Relaxed structures from a DFT study of Co on Ga's site at the threading mixed (a+c) dislocation in GaN (P63mc)

They can include metastable forms and reference structures, such as a clean host or a free molecule. Learned potentials proposed many of the starting structures, and made any amorphous part.

The defect in the dipole's cell (CoGa335N336, charge +1, net moment 3 μB), relaxed in r2SCAN:
672
Lattice="19.2073 -19.3712 2.4399 18.9034 19.3712 -3.2153 0 0 10.3674" pbc="T T T"
N 16.982 11.974 -1.851
N 21.714 9.222 -1.778
N 20.183 11.983 -1.755
N 23.344 12.001 -1.798
N 15.531 14.807 -1.793
N 18.748 14.761 -1.655
N 21.93 14.766 -1.638
Ga 28.036 7.471 -1.528
Ga 13.703 10.117 -1.511
N 17.453 17.559 -1.451
Ga 15.302 7.269 -1.362
Ga 26.45 10.178 -1.383
N 20.627 17.537 -1.435
Ga 16.908 10.101 -1.257
Ga 15.377 12.917 -1.286
Ga 26.616 4.731 -1.152
Ga 24.91 7.438 -1.213
Ga 23.302 10.167 -1.185
Ga 24.942 12.925 -1.191
Ga 18.549 7.345 -1.133
Ga 21.752 7.399 -1.087
Ga 20.121 10.134 -1.144
Ga 18.591 12.892 -1.119
Ga 21.783 12.911 -1.09
Ga 17.178 15.684 -0.995
Ga 20.326 4.618 -0.91
Ga 23.491 4.676 -0.945
Ga 20.37 15.672 -0.938
Ga 28.614 2.059 -0.832
Ga 35.308 0.959 -0.66
Ga 32.122 1.237 -0.663
Ga 25.407 1.987 -0.7
Ga 19.078 18.446 -0.72
Ga 19.134 1.825 -0.618
Ga 22.282 1.882 -0.63
N 32.6 4.832 -0.415
Ga 21.055 -0.92 -0.286
Ga 24.196 -0.862 -0.319
Ga 27.225 -0.635 -0.332
N 7.073 4.642 -0.269
Ga 12.849 0.535 -0.122
Ga 34.159 3.769 -0.145
N 10.351 4.571 -0.097
Ga 9.878 0.841 0.035
Ga 3.557 0.921 0.048
Ga 6.725 0.915 0.041
N 8.86 7.393 -0.039
Ga 26.3 -3.586 0.064
N 10.53 10.19 0.144
N 29.523 4.846 0.231
N 12.12 7.309 0.246
N 31.527 -4.513 0.265
Ga 16.805 -3.798 0.319
Ga 5.436 3.696 0.268
Ga 8.648 3.662 0.341
Ga 28.084 -6.331 0.416
N 13.724 4.395 0.423
N 27.968 7.496 0.413
Ga 7.206 6.467 0.47
N 13.734 10.148 0.459
Ga 29.836 -3.63 0.567
Ga 11.925 3.568 0.57
Ga 31.191 4.232 0.627
N 15.332 7.266 0.61
N 26.402 10.198 0.561
N 12.212 -4.763 0.721
Ga 10.425 6.404 0.662
N 24.887 7.429 0.733
N 16.923 10.111 0.707
N 15.384 12.946 0.679
Ga 15.409 -6.583 0.829
Ga 31.35 -6.406 0.829
N 26.584 4.703 0.792
N 18.565 7.326 0.83
N 20.116 10.136 0.812
N 23.278 10.175 0.765
N 18.578 12.913 0.84
N 24.895 12.956 0.757
N 10.649 -7.425 0.873
N 30.393 -1.576 0.937
N 17.126 4.497 0.935
Ga 29.593 6.652 0.862
N 21.756 7.381 0.866
Ga 12.087 9.185 0.903
N 21.752 12.933 0.863
N 33.497 -1.708 0.963
N 20.357 4.583 1.05
N 23.515 4.633 1.006
Ga 13.675 6.275 1.039
Ga 28.015 9.299 1.046
N 17.133 15.715 0.965
N 20.324 15.705 1.018
N 28.714 2.017 1.13
Ga 13.717 12.018 1.121
N 7.554 -7.375 1.226
Ga 13.855 -4.055 1.182
Ga 15.289 9.153 1.213
N 19.026 18.488 1.234
Ga 12.283 -6.574 1.326
N 9.229 -4.657 1.26
Ga 33.176 -3.595 1.268
N 35.32 1.001 1.299
N 32.098 1.192 1.292
N 19.169 1.779 1.341
N 22.334 1.841 1.328
N 25.505 1.89 1.26
Ga 26.495 6.55 1.296
Ga 24.878 9.262 1.331
N 16.011 1.634 1.358
Ga 28.178 3.852 1.36
Ga 16.955 6.39 1.415
Ga 18.517 9.193 1.413
Ga 16.949 11.968 1.369
Ga 23.343 12.001 1.436
Ga 15.458 14.779 1.421
Ga 10.695 -9.226 1.485
N 6.163 -4.599 1.49
Ga 23.366 6.492 1.512
Ga 21.718 9.231 1.454
Ga 20.165 11.977 1.473
N 11.201 -1.98 1.562
N 24.254 -0.913 1.637
N 27.406 -0.841 1.6
Ga 15.595 3.506 1.59
Ga 20.189 6.452 1.551
Ga 18.709 14.741 1.568
Ga 21.906 14.751 1.592
N 8.055 -1.843 1.681
N 14.765 -1.368 1.706
N 17.909 -1.059 1.728
N 21.09 -0.961 1.67
Ga 35.125 -0.886 1.719
Ga 31.975 -0.746 1.73
Ga 18.805 3.651 1.749
Ga 25.125 3.752 1.672
Ga 9.168 -6.494 1.771
Ga 10.834 -3.818 1.845
N 4.892 -1.826 1.757
N 12.832 0.569 1.808
Ga 21.989 3.706 1.768
N 34.101 3.798 1.789
Ga 17.411 17.525 1.77
Ga 20.593 17.514 1.792
N 19.893 -3.748 2.029
N 23.061 -3.704 1.964
N 26.299 -3.667 2.028
N 3.581 0.946 2.003
N 6.749 0.945 1.996
N 9.893 0.886 1.987
Ga 23.971 0.965 2.045
Ga 27.184 1.069 1.978
N 23.06 -14.723 2.126
Ga 7.769 -3.702 2.129
Ga 17.669 0.829 2.109
Ga 20.805 0.914 2.083
Ga 30.465 1.915 2.093
Ga 33.793 1.928 2.079
N 19.887 -14.723 2.183
N 21.638 -6.482 2.203
N 24.837 -6.448 2.206
N 5.46 3.723 2.226
N 21.628 -11.977 2.274
N 24.826 -11.966 2.267
N 23.277 -9.216 2.279
N 16.784 -3.881 2.256
Ga 4.634 -3.685 2.251
Ga 28.996 -1.81 2.33
Ga 14.654 0.575 2.253
N 8.678 3.701 2.304
N 16.769 -14.664 2.367
N 18.472 -11.97 2.424
N 20.099 -9.244 2.363
N 26.491 -9.201 2.351
N 18.487 -6.534 2.375
N 28.069 -6.438 2.377
Ga 19.56 -1.882 2.446
Ga 22.722 -1.832 2.395
Ga 25.88 -1.78 2.385
Ga 12.879 -1.399 2.407
Ga 9.704 -1 2.385
Ga 6.517 -0.926 2.45
N 31.042 3.788 2.437
N 7.229 6.491 2.431
Ga 19.591 -18.454 2.512
N 29.611 -3.758 2.457
Ga 16.395 -2.036 2.535
Ga 3.342 -0.921 2.486
N 11.956 3.596 2.529
N 16.947 -9.249 2.612
N 10.46 6.429 2.629
Ga 21.466 -15.685 2.72
N 15.348 -11.917 2.731
Ga 21.51 -4.616 2.703
Ga 24.696 -4.571 2.696
Ga 11.56 1.698 2.721
Ga 2.03 1.846 2.727
Ga 8.379 1.819 2.73
Ga 5.203 1.853 2.712
Ga 18.327 -15.684 2.821
N 15.35 -6.557 2.768
N 31.367 -6.358 2.788
Ga 32.686 4.665 2.849
N 29.544 6.555 2.799
Ga 20.06 -12.92 2.937
Ga 23.22 -12.907 2.859
Ga 21.702 -10.15 2.946
Ga 24.876 -10.126 2.933
Ga 23.25 -7.362 2.865
Ga 26.446 -7.342 2.943
Ga 18.402 -4.68 2.862
Ga 27.93 -4.575 2.9
N 12.116 9.192 2.876
N 13.794 -9.231 3
Ga 20.099 -7.407 2.958
N 13.736 -3.779 3.001
Ga 7.093 4.615 2.952
N 13.732 6.292 3.017
N 27.972 9.258 2.986
Ga 18.557 -10.163 3.114
Ga 28.085 -10.122 3.071
Ga 10.354 4.528 3.116
N 13.726 12.051 3.094
Ga 16.938 -12.89 3.161
N 12.207 -11.88 3.183
Ga 16.98 -7.433 3.233
Ga 29.689 -7.303 3.207
N 33.107 -3.573 3.218
N 26.446 6.501 3.239
Ga 8.848 7.378 3.179
N 15.314 9.161 3.184
N 12.22 -6.521 3.266
Ga 15.327 -4.718 3.328
N 28.091 3.754 3.307
N 24.853 9.243 3.277
N 16.962 11.987 3.335
Ga 15.425 -10.126 3.435
N 10.638 -9.195 3.427
Ga 31.343 -4.47 3.422
N 16.979 6.374 3.38
N 18.529 9.192 3.374
N 21.712 9.221 3.406
Ga 10.492 10.188 3.357
N 20.175 11.986 3.43
N 23.341 12.002 3.386
N 15.472 14.833 3.391
N 15.535 3.517 3.53
Ga 29.665 4.783 3.501
N 20.179 6.429 3.507
N 23.334 6.461 3.462
Ga 12.078 7.289 3.456
N 18.729 14.767 3.529
N 21.923 14.767 3.546
Ga 13.851 -12.757 3.574
N 25.057 3.703 3.615
Ga 13.847 -7.434 3.663
N 9.107 -6.455 3.714
N 35.073 -0.836 3.673
N 32.002 -0.627 3.677
N 18.764 3.62 3.707
N 21.939 3.663 3.72
Ga 13.756 4.411 3.657
Ga 28.033 7.47 3.66
Ga 13.685 10.144 3.664
N 20.621 17.538 3.748
N 17.437 17.567 3.729
N 10.739 -3.736 3.78
Ga 15.297 7.278 3.819
Ga 26.449 10.177 3.801
Ga 12.27 -10.086 3.854
N 27.054 1.015 3.914
N 30.273 1.381 3.913
Ga 16.9 10.11 3.924
Ga 15.351 12.937 3.891
Ga 12.356 -4.72 3.967
N 20.745 0.863 4.035
N 23.89 0.909 3.998
N 33.808 2.056 4.026
Ga 26.608 4.734 4.036
Ga 24.908 7.438 3.971
Ga 20.117 10.135 4.039
Ga 23.3 10.168 3.999
Ga 24.941 12.925 3.993
Ga 10.713 -7.403 4.118
N 7.701 -3.653 4.075
N 17.618 0.787 4.058
Ga 17.079 4.55 4.147
Ga 18.547 7.348 4.05
Ga 21.752 7.397 4.096
Ga 18.581 12.897 4.063
Ga 21.779 12.912 4.094
N 4.579 -3.646 4.202
Ga 33.416 -1.759 4.155
N 28.898 -1.724 4.247
N 14.615 0.546 4.186
Ga 23.494 4.666 4.238
Ga 17.153 15.693 4.181
Ga 20.362 15.674 4.245
N 22.657 -1.887 4.348
N 25.799 -1.839 4.329
N 12.825 -1.328 4.343
N 9.644 -0.949 4.345
Ga 20.326 4.617 4.273
N 19.504 -1.939 4.4
N 3.287 -0.88 4.44
N 6.457 -0.88 4.406
Ga 28.561 2.104 4.371
N 19.609 -18.424 4.469
Ga 7.577 -7.372 4.467
Ga 9.256 -4.682 4.504
N 16.39 -2.115 4.486
Ga 35.317 0.955 4.527
Ga 32.195 1.201 4.519
Ga 25.426 1.944 4.474
Ga 19.073 18.449 4.461
Ga 30.271 -0.512 4.575
Ga 15.984 1.709 4.58
Ga 19.133 1.825 4.565
Ga 22.285 1.877 4.552
N 21.48 -15.661 4.674
N 21.454 -4.66 4.655
Ga 6.153 -4.613 4.726
N 24.654 -4.607 4.657
N 11.498 1.781 4.679
N 1.981 1.887 4.681
N 5.158 1.894 4.668
N 8.339 1.868 4.687
N 18.322 -15.656 4.772
N 23.229 -12.888 4.815
N 23.232 -7.379 4.821
N 18.322 -4.741 4.808
N 27.899 -4.555 4.845
Ga 11.147 -2.069 4.796
Ga 27.299 -0.756 4.79
N 32.544 4.76 4.777
N 20.048 -12.906 4.887
N 21.687 -10.148 4.898
N 24.886 -10.116 4.892
N 20.054 -7.43 4.906
N 26.458 -7.337 4.911
Ga 8.023 -1.877 4.908
Ga 14.735 -1.286 4.943
Ga 17.882 -0.997 4.95
Ga 21.05 -0.922 4.897
Ga 24.198 -0.873 4.869
N 7.073 4.646 4.915
N 28.11 -10.111 5.038
Ga 4.861 -1.848 4.985
Ga 34.149 3.756 5.044
N 16.894 -12.887 5.105
N 18.517 -10.171 5.06
Ga 12.848 0.536 5.061
N 10.35 4.574 5.087
N 8.862 7.404 5.146
Ga 18.067 -17.521 5.224
N 16.908 -7.473 5.176
N 29.714 -7.287 5.183
Ga 23.015 -3.672 5.191
Ga 9.877 0.843 5.219
Ga 3.557 0.921 5.231
Ga 6.724 0.915 5.225
N 15.209 -4.811 5.266
Ga 19.868 -3.71 5.262
Ga 26.209 -3.614 5.256
N 10.533 10.218 5.329
Ga 19.937 -14.762 5.417
Ga 23.096 -14.75 5.355
N 15.358 -10.167 5.378
Ga 21.63 -6.459 5.436
Ga 24.809 -6.422 5.431
N 31.316 -4.404 5.382
N 29.553 4.806 5.432
N 12.118 7.317 5.43
N 13.754 -12.866 5.514
Ga 21.655 -11.991 5.506
Ga 24.836 -11.974 5.494
Ga 23.279 -9.21 5.508
Ga 16.8 -3.799 5.503
Ga 29.477 -3.576 5.472
Ga 5.436 3.699 5.452
Ga 8.647 3.665 5.525
Ga 16.829 -14.74 5.601
Ga 20.12 -9.241 5.6
Ga 26.477 -9.188 5.578
N 13.772 -7.476 5.603
Ga 18.502 -6.51 5.617
Ga 28.023 -6.376 5.623
N 13.72 4.398 5.605
N 27.979 7.483 5.598
N 13.733 10.154 5.635
Ga 18.515 -11.999 5.662
Ga 7.208 6.473 5.654
N 26.407 10.194 5.745
N 12.207 -10.132 5.793
Ga 11.923 3.57 5.754
Ga 10.425 6.409 5.846
N 15.33 7.269 5.791
Ga 16.987 -9.269 5.856
N 12.209 -4.764 5.905
Ga 31.178 4.065 5.89
N 24.887 7.431 5.916
N 16.922 10.112 5.889
N 23.278 10.175 5.949
N 15.392 12.954 5.861
N 24.897 12.954 5.941
Ga 15.398 -11.98 5.979
Ga 15.405 -6.585 6.014
Ga 31.29 -6.306 5.965
N 26.585 4.709 5.978
Ga 29.605 6.623 6.046
N 18.564 7.327 6.013
N 21.753 7.384 6.049
N 20.116 10.137 5.995
N 18.582 12.915 6.023
N 21.754 12.933 6.047
N 10.648 -7.428 6.057
N 33.445 -1.671 6.128
N 17.124 4.498 6.118
Ga 12.086 9.193 6.087
N 17.158 15.724 6.143
Ga 13.849 -9.264 6.244
N 20.353 4.585 6.232
N 23.504 4.642 6.186
Ga 13.673 6.278 6.222
Ga 28.019 9.29 6.229
N 20.333 15.707 6.2
N 28.62 2.033 6.304
Ga 13.739 12.005 6.301
Ga 12.275 -11.922 6.426
N 7.553 -7.376 6.41
N 9.227 -4.658 6.444
Ga 13.853 -4.057 6.368
Ga 33.09 -3.558 6.413
N 32.225 1.348 6.447
N 25.458 1.915 6.428
Ga 15.291 9.151 6.395
N 19.038 18.492 6.415
Ga 12.282 -6.576 6.511
N 30.297 -0.482 6.477
N 35.329 1.024 6.49
N 16.008 1.634 6.541
N 19.162 1.78 6.524
N 22.317 1.846 6.509
Ga 26.497 6.553 6.48
Ga 24.879 9.263 6.515
Ga 28.178 3.859 6.57
Ga 16.954 6.39 6.598
Ga 18.518 9.193 6.597
Ga 21.718 9.233 6.637
Ga 16.956 11.966 6.552
Ga 23.345 12 6.62
Ga 15.513 14.779 6.606
Ga 10.696 -9.228 6.67
N 6.16 -4.599 6.674
N 11.2 -1.981 6.746
N 27.29 -0.762 6.719
Ga 20.187 6.453 6.734
Ga 23.363 6.498 6.695
Ga 20.168 11.977 6.656
N 24.225 -0.901 6.824
Ga 15.596 3.506 6.775
Ga 25.112 3.768 6.848
Ga 18.725 14.741 6.752
Ga 21.911 14.751 6.776
N 4.889 -1.826 6.94
N 8.054 -1.843 6.865
N 14.763 -1.369 6.89
N 17.904 -1.059 6.912
N 21.077 -0.96 6.854
Ga 35.12 -0.868 6.894
Ga 18.802 3.651 6.932
Ga 9.167 -6.495 6.954
Ga 10.833 -3.819 7.029
Ga 32.098 -0.588 6.994
N 12.831 0.569 6.992
Ga 21.983 3.71 6.951
N 34.132 3.858 6.98
Ga 17.433 17.531 6.957
Ga 20.601 17.515 6.976
N 23.045 -3.702 7.15
Ga 27.099 1.101 7.148
Ga 30.333 1.456 7.112
N 18.021 -17.469 7.178
N 19.885 -3.75 7.214
N 26.247 -3.63 7.217
N 3.582 0.946 7.187
N 6.749 0.945 7.179
N 9.892 0.885 7.17
Ga 23.946 0.974 7.228
N 23.06 -14.72 7.31
Ga 7.767 -3.702 7.312
Ga 17.665 0.828 7.293
Ga 20.795 0.915 7.266
Ga 33.826 2.006 7.296
N 19.884 -14.724 7.367
N 21.636 -6.483 7.388
N 24.836 -6.436 7.39
N 16.78 -3.884 7.441
Ga 4.631 -3.685 7.434
N 29.43 -3.376 7.373
Ga 28.975 -1.512 7.351
Ga 14.652 0.574 7.437
N 5.462 3.724 7.409
N 16.755 -14.675 7.545
N 21.627 -11.976 7.458
N 24.829 -11.956 7.453
N 20.096 -9.247 7.547
N 23.278 -9.213 7.463
N 26.502 -9.169 7.542
N 8.678 3.702 7.488
N 18.465 -11.976 7.607
N 18.483 -6.539 7.56
N 28.089 -6.335 7.592
Ga 19.554 -1.884 7.63
Ga 22.708 -1.831 7.576
Ga 25.863 -1.752 7.563
Ga 12.877 -1.399 7.591
Ga 9.703 -1.001 7.569
Ga 6.516 -0.926 7.633
N 7.232 6.494 7.614
Ga 19.593 -18.456 7.696
Ga 16.392 -2.038 7.72
Ga 3.34 -0.921 7.668
N 11.956 3.595 7.712
N 31.064 3.771 7.714
N 16.939 -9.259 7.797
N 10.46 6.429 7.813
Ga 21.465 -15.684 7.903
N 15.328 -11.943 7.919
Ga 21.504 -4.617 7.888
Ga 24.689 -4.558 7.886
Ga 11.56 1.697 7.905
Ga 2.033 1.848 7.91
Ga 8.379 1.819 7.914
Ga 5.204 1.853 7.896
Ga 18.322 -15.684 8.004
Ga 23.222 -12.902 8.043
Ga 23.254 -7.358 8.049
N 15.348 -6.561 7.952
N 31.378 -6.309 7.954
Ga 18.398 -4.683 8.047
Ga 32.676 4.703 8.021
N 29.544 6.562 7.981
Ga 20.058 -12.92 8.12
Ga 21.703 -10.148 8.129
Ga 24.884 -10.11 8.117
Ga 20.099 -7.409 8.141
Ga 26.466 -7.292 8.129
Ga 27.986 -4.405 8.056
Ga 7.093 4.617 8.136
N 12.124 9.186 8.059
N 13.79 -9.238 8.184
N 13.735 -3.782 8.187
N 13.735 6.288 8.2
N 27.972 9.26 8.169
Ga 16.931 -12.897 8.344
Ga 18.555 -10.167 8.297
Ga 28.089 -10.107 8.254
Ga 10.354 4.528 8.299
N 13.772 12.005 8.27
N 12.202 -11.891 8.363
Ga 16.976 -7.441 8.416
Ga 29.695 -7.267 8.387
N 12.22 -6.524 8.45
N 33.175 -3.538 8.39
N 26.449 6.502 8.424
Ga 8.849 7.38 8.362
N 15.327 9.145 8.366
Ga 15.325 -4.722 8.513
N 28.099 3.747 8.507
N 24.854 9.243 8.461
Ga 10.498 10.181 8.54
Ga 15.415 -10.144 8.618
N 10.64 -9.2 8.611
N 16.984 6.369 8.564
N 23.333 6.467 8.645
Ga 12.08 7.284 8.64
N 18.536 9.187 8.557
Ga 31.575 -4.538 8.711
N 15.537 3.515 8.715
Ga 29.68 4.771 8.654
N 20.181 6.428 8.691
Ga 13.824 -12.808 8.752
Ga 13.846 -7.441 8.847
N 35.105 -0.826 8.847
N 25.049 3.726 8.793
Ga 13.757 4.408 8.841
N 9.109 -6.457 8.897
N 32.112 -0.576 8.931
N 18.765 3.619 8.89
N 21.939 3.667 8.905
Ga 12.269 -10.099 9.038
N 10.74 -3.738 8.964
N 30.274 1.265 9.035
N 27.014 1.094 9.11
Ga 12.356 -4.723 9.151
N 28.811 -1.173 9.219
N 17.619 0.786 9.242
N 20.745 0.865 9.22
N 23.889 0.923 9.185
Ga 10.713 -7.407 9.301
N 7.703 -3.654 9.258
N 33.784 2.073 9.255
Ga 17.081 4.547 9.332
N 4.582 -3.647 9.385
Ga 33.483 -1.754 9.383
N 14.616 0.546 9.37
N 22.665 -1.884 9.532
N 25.824 -1.806 9.525
N 12.826 -1.329 9.527
N 9.646 -0.95 9.528
N 19.509 -1.938 9.585
N 3.292 -0.879 9.623
N 6.46 -0.88 9.589
N 19.614 -18.422 9.653
Ga 7.579 -7.375 9.65
Ga 9.257 -4.684 9.687
N 16.393 -2.115 9.67
Co 30.355 -0.662 9.677
N 21.476 -4.653 9.842
Ga 15.985 1.708 9.764
N 21.486 -15.658 9.857
Ga 6.156 -4.615 9.909
N 24.715 -4.583 9.85
N 11.499 1.78 9.863
N 1.981 1.888 9.864
N 5.159 1.893 9.851
N 8.34 1.866 9.87
N 18.331 -15.647 9.954
N 23.235 -12.882 9.998
N 23.251 -7.365 10.005
N 18.332 -4.737 9.992
Ga 11.149 -2.07 9.979
N 20.056 -12.9 10.07
N 21.696 -10.141 10.081
N 24.899 -10.101 10.076
N 20.064 -7.423 10.089
N 26.499 -7.292 10.093
N 28.12 -4.401 10.059
Ga 8.024 -1.878 10.091
Ga 14.737 -1.286 10.127
Ga 17.885 -0.997 10.133
N 18.526 -10.161 10.243
N 28.117 -10.106 10.22
Ga 4.865 -1.849 10.168
N 16.908 -12.865 10.287
Ga 18.076 -17.512 10.408
N 16.914 -7.466 10.359
N 29.754 -7.288 10.36
N 15.214 -4.809 10.45
Ga 19.88 -3.708 10.445
Ga 23.045 -3.666 10.374
Ga 23.1 -14.747 10.538
Ga 19.945 -14.756 10.6
N 15.365 -10.153 10.559
Ga 21.642 -6.454 10.619
Ga 24.832 -6.405 10.615
N 13.765 -12.831 10.69
Ga 21.662 -11.985 10.69
Ga 24.842 -11.965 10.676
Ga 23.288 -9.201 10.691
Ga 16.851 -14.711 10.79
Ga 18.527 -11.987 10.846
Ga 20.128 -9.235 10.783
Ga 26.493 -9.167 10.758
N 13.774 -7.472 10.786
Ga 18.509 -6.506 10.8
N 12.209 -10.125 10.978
Ga 16.994 -9.262 11.037
Ga 15.406 -11.964 11.155
Ga 13.851 -9.26 11.427
Ga 12.275 -11.918 11.606
N 18.018 -17.464 12.364
